DFT results

Compound	Symmetry	Theory	Elastic Debye temperature [K]
Ag7Cu	Fmmm	r²SCAN	220.7
Nb2Rh2GaBi	I-42d	HSE12s	334.1
orthorhombic Co₃Cu	#59	MACE-MPA-0 (machine-learned potential)	423.9
orthorhombic La₃Pd₄Cu₄	#71	r²SCAN	215.6